compound & symmetry & system & theory & average volume per atom [Å³ per atom] \\
\hline
LaBiSc2O6 & P3m1 & at 5 GPa & PET-OMAD-S (machine-learned potential) & 12.9 \\